Simulation summary

Calculations on a surface Mo atom (bonded to 10 Mo, and to Ti and Cl of the adsorbate; level with the adsorbate-free surface's top heavy atom; one of 3 alike) beside the adsorbed product of the step TiCl4 → TiCl3* + Cl* on bare Mo(110) (coverage 0.89 per nm²) with PBEsol ΔSCF on r²SCAN+rVV10 geometries (remark: its lab check passed, but had no case like this; the product may have lower forms) yield a Mo 3d5/2 BE (vs. EF, one-point calibration to experiment) of 227.66 eV and a ΔBE(Mo 3d5/2) vs. the substrate peak of -0.23 eV. Calculations on one Ar atom in amorphous Si₂N₂O network with r²SCAN on r²SCAN+rVV10 geometries (remark: not checked against measurements; a learned potential made the glass; in some cells counted from a lower form of the glass) yield a median Ea for diffusion (highest transition state on the easiest route through the glass vs. the most stable site, n = 5 cells) of 4.33 eV. With CCSD(T)//ωB97X-D3(BJ), we obtain for the TaCl₃ + F channel of gas-phase TaFCl₃ dissociation (remark: not checked against measurements; a ground state's spin is unsure) an energy required to break the bond at T = 0 K of 5.80 eV. With ωB97M-V/SMD//B3LYP-D4, we obtain for the transition state in the aqueous cleavage of the Si-H bond of SiH3-H by water (3 further explicit waters, in pure water, direct path with no adduct; at this point: Si-O forms, Si-H breaks and 4 H transfers) a Si–H(leaving group) Wiberg bond index of 0.62, an IAO net charge q(Si) of the central atom of 0.74 e, a partial charge on the leaving hydrogen from intrinsic atomic orbital analysis of -0.32 e and a WBI of the forming Si–O bond of 0.44. Calculations on HBr on the bare Y₂O₃(111) surface, bixbyite structure (0.52 intact molecules per nm²) with r²SCAN+rVV10 (remark: not checked against measurements; at best metastable, as a reacted form is lower in r2SCAN+rVV10) yield an E_slab+ads − E_slab − E_ads,free of -0.52 eV. Calculations on gaseous MoClI⁺ (cation of: chloroiodomolybdenum) with ωB97M-V//ωB97X-D3(BJ) yield a spin degeneracy of the electronic ground state of 4. Calculations on an O atom (bonded to 4 In; 2.66 Å from the defect) at interstitial H (charge -1; as a hydroxyl; nearest metals In at 2.4 Å, In at 2.6 Å, In at 2.7 Å, In at 2.8 Å and Ga at 3.1 Å) in amorphous ternary oxide containing indium and gallium in a mole ratio of 2 to 1 with r2SCAN (remark: such values missed their lab check; a learned potential made the glass; metals trap two of the electrons, and in HSE06 such forms are almost never as stable as charge +1; the sign means little, as η is near 1) yield a C_Q(¹⁷O) of -2.65 MHz and a quadrupolar asymmetry of 0.95. With r²SCAN on r²SCAN+rVV10 geometries, we obtain for a C atom (in C4CrO4; bonded to O and Cr; one of 3 alike) of reacted Cr(CO)6 (split into C4CrO4 (on Ir) and 2 × CO (on Ir)) on bare Ir(111) (coverage 0.98 per nm²) (remark: other products may be lower) a ground-state q_Bader(C) of 0.93 e, a C Bader charge (core-hole state, incl. hole charge) of 0.31 e, a Bader electrons gained by the adsorbate upon core-hole creation (overestimates the charge transfer) of 0.93 and a range (max − min) of C 1s shifts over like atoms in the initial-state approximation of 0.23 eV. With r²SCAN-D4//ωB97X-D3(BJ), we obtain for the gas-phase dissociative ionization e⁻ + Mo(NtBu)2 → Mo(NtBu) + NtBu⁺ (rearranged) + 2 e⁻ (remark: not checked against measurements; a ground state's spin is unsure) a thermochemical onset at 0 K of 10.95 eV. With ωB97M-V/C-PCM//B3LYP-D4 with no outer waters and a literature proton hydration energy, we obtain for the aqueous equilibrium [BaF(H2O)7]⁺ + H2O ⇌ [BaF(OH)(H2O)7] + H⁺ (remark: the same calculation in ωB97M-V/SMD missed its lab check) a pKa value at 25 °C of 18.8. With scalar-relativistic PBE0, we obtain for an isolated pair of neutral Nb and Au atoms (lowest electronic state found, head-on collision, by centre-of-mass energy) (remark: not checked against measurements) a r_min at 1 eV of 1.962 Å, a r_min at 3 eV of 1.870 Å, a r_min at 10 eV of 1.687 Å, a r_min at 30 eV of 1.464 Å, a r_min at 100 eV of 1.200 Å and a r_min at 300 eV of 0.966 Å. Calculations on the reaction CH3NC(CH3)NCH2* + O* → CH3NC(CH3)NCH* + OH* on Ru(10-11) with harmonic transition-state theory on RPBE//rev-vdW-DF2 yield a log10 k_fwd (s⁻¹ per site, unit coverages) at 200 °C of 0.5, a log10 k_fwd (s⁻¹ per site, unit coverages) at 300 °C of 2.7, a log10 k_fwd (s⁻¹ per site, unit coverages) at 400 °C of 4.3 and a common logarithm of the rate constant of the back reaction in s⁻¹ per site, at 300 °C and unit coverages of 3.4. With HSE06 on r²SCAN geometries, we obtain for an O atom (bonded to 2 In and 1 Zn; 3.94 Å from the defect) at interstitial H (charge +1; as a hydroxyl; nearest metals Zn at 2.5 Å, Ga at 2.7 Å, In at 2.8 Å, Zn at 2.9 Å and Zn at 3.0 Å) in amorphous InGaZnO4 of low density (5.53 g/cm³) (remark: such values missed their lab check; a learned potential made the glass) a C_Q(¹⁷O) of 5.30 MHz. With r²SCAN+rVV10, we obtain for a surface Si atom (bonded to O and 2 C, and to O of the adsorbate; 1.2 Å below the adsorbate-free surface's top heavy atom) beside reacted O2 (turned into CH3O2 (with CH3 from the slab, on Si)) on (101) face of alpha-cristobalite SiO₂ with 2.4 O-bound trimethylsilyl groups and 2.4 OH groups per square nanometre (areal coverage of 0.61 per square nanometer) (remark: one of several forms of this termination; other products may be lower) a Si-O bond distance of 1.63 Å, a Si-C bond distance of 1.85 Å and a r(Si_surf–O_ads) of 1.68 Å. With r2SCAN, we obtain for a Ga atom (bonded to 5 O; 3.88 Å from the defect) at an O vacancy holding two H (charge +2; as one H on metal and a hydroxyl; the missing O was bonded to 2 Ga and 2 Zn; nearest metals Ga at 1.8 Å, Zn at 2.2 Å, Ga at 2.3 Å, Zn at 2.5 Å and Ga at 3.2 Å) in amorphous ternary oxide containing gallium and zinc in a mole ratio of 5 to 1 (remark: such values missed their lab check; a learned potential made the glass) a C_Q(⁷¹Ga) of 20.3 MHz and a quadrupolar asymmetry of 0.24. Calculations on a C atom (in C12H13Ru; bonded to H, 2 C and Ru; one of 5 alike) of reacted (benzene)(1,3-cyclohexadiene)ruthenium (split into C12H13Ru (on Al and Ru) and H (on Ru)) on bare RuAl(110) (coverage 1.00 per nm²) with r²SCAN+rVV10 (remark: other products may be lower) yield a C-H bond distance of 1.08 Å, a shortest C-C bond distance of 1.43 Å, a longest C–C bond length of 1.48 Å, a C-Ru bond distance of 2.24 Å and a height along the surface normal, measured from the adsorbate-free slab's topmost heavy atom of 2.8 Å. Calculations on an O atom (bonded to 2 In and 1 Ga; 2.68 Å from the defect) at interstitial H (charge -1; as a hydroxyl; nearest metals Zn at 2.3 Å, Zn at 2.4 Å, Ga at 2.5 Å, In at 2.7 Å and In at 3.0 Å) in amorphous In-Ga-Zn oxide (In:Ga:Zn = 1:2:1) with r2SCAN (remark: such values missed their lab check; a learned potential made the glass; metals trap two of the electrons, and in HSE06 such forms are almost never as stable as charge +1) yield a C_Q(¹⁷O) of 4.41 MHz and a quadrupolar asymmetry of 0.04. Calculations on the gas-phase reaction e + Sn(OH)₃ → OH⁺ + Sn(OH)₂ + 2e with PBE0-D3(BJ)//ωB97X-D3(BJ) (remark: not checked against measurements) yield a thermochemical onset at 0 K of 14.73 eV. Calculations on the etch step (*Si)(*SiH)SiF2 + HF(g) → (*Si)SiF3 + *SiH2 (HF breaking the Si-Si chain bond; once the site has reacted with 1 HF) on H-terminated Si(110) (one H per surface Si atom) (in-plane cell area of 1.25 nm²) with HSE06-D3(BJ)//r²SCAN+rVV10 with a ωB97M-V cluster correction (remark: not checked against measurements) yield a reactant adsorption energy (negative if bound) of -0.24 eV and a product energy relative to the separated reactants of -0.70 eV. Calculations on an In atom (neighbours O at 2.06, 2.06, 2.06, 2.10 and 2.40 Å; nearest metal In at 3.17 Å; 2.39 Å from the defect) at an O vacancy (charge +2; the missing O was bonded to 3 In; nearest metals In at 1.7 Å, In at 2.3 Å, In at 2.4 Å, In at 3.1 Å and In at 3.3 Å) in amorphous In-Ga-Zn oxide (In:Ga:Zn = 10:1:1) with r2SCAN (remark: such values missed their lab check, which had only other elements; a learned potential made the glass; includes a lasting rearrangement of the glass) yield a ¹¹⁵In nuclear quadrupole coupling constant (C_Q) of -132 MHz and a quadrupolar asymmetry of 0.65. With scalar-relativistic CCSD(T), we obtain for an isolated pair of neutral Li and V atoms (lowest electronic state found, spin-unrestricted) (remark: less sure, as one determinant describes the pair poorly; unlike r2SCAN's) a difference between the numbers of majority- and minority-spin electrons at 1.6 Å of 4. Calculations on the gas-phase reaction Al(Me-amd)(CH3)2 → Al(CH3)2 + Me-amd (Me-amd: N,N'-dimethylacetamidinate) with r²SCAN-D4//PBE0-D3(BJ) (remark: not checked against measurements) yield an enthalpy change for the reaction at 298 K of 473.3 kJ/mol. Calculations on the gas-phase dissociation Ni(NH3)⁻ (in loosely held pieces) → Ni⁻ + NH3 with ωB97M-V//ωB97X-D3(BJ) (remark: not checked against measurements) yield a ΔE of dissociation at 0 K of 0.23 eV. Calculations on the aqueous reaction SiF2(SiH3)2 + H3PO4 → SiF2(SiH3)(OP(O)(OH)2) + SiH4 (undissociated molecules at 1 mol/L in pure water, no explicit solvent) with ωB97M-V/C-PCM//B3LYP-D4 (remark: checked against only a few measurements) yield a G(products) − G(reactants) at 25 °C of -120.0 kJ/mol.